Computed values

DFT-PBE gives LaZn₂Pt₃ [Cmmm, orthorhombic] (uniaxial [010] strain of -0.8%) an energy relative to the unstrained cell of 0.325 meV/atom and a uniaxial stress, positive in tension of -0.722 GPa.
DFT-PBEsol gives ScCoH₂ [Pmmm, orthorhombic] a formation energy of -0.27 eV per atom.
PBE+D3(BJ) predicts that Bi₂Te₂Se [R-3m, rhombohedral] ((0001) plane strained biaxially by -3%) has a volume of 30.8 Å³ per atom.
DFT-PBE gives In₂GaSbAs₂ [Imm2, orthorhombic] a volume of 29.7 Å³ per atom.
rigid-ion Morse (force field) predicts that Ge₂SnSiO₈ [Immm, orthorhombic] has a shear modulus (Hill average) of 140.1 GPa, a Young's modulus (Hill average) of 355.9 GPa, a Poisson's ratio (Hill average) of 0.271, a longitudinal speed of sound in a polycrystal of 8.668 km/s, a transverse speed of sound in a polycrystal of 4.862 km/s and an elastic Debye temperature of 752.5 K.
DFT-PBEsol predicts that ordered Mg₀.₅Zn₀.₅O [R-3m, rhombohedral] has a lattice constant a of 3.007 Å, a lattice constant c of 14.62 Å, a density of 5.295 g/cm³, a mean distance to the nearest neighbour of 2.111 Å, a shortest distance from O to its first shell of neighbours of 2.101 Å and a longest distance from O to its first shell of neighbours of 2.141 Å.
revPBE gives NbMo₂ReS₈ [P-6m2, hexagonal] a magnetic moment of 0.03 μB per atom.
DFT (r2SCAN) predicts that Pb5SSe4 [Immm] (+1.2% uniaxial strain along [001]) has an electron effective mass of 0.16 electron masses.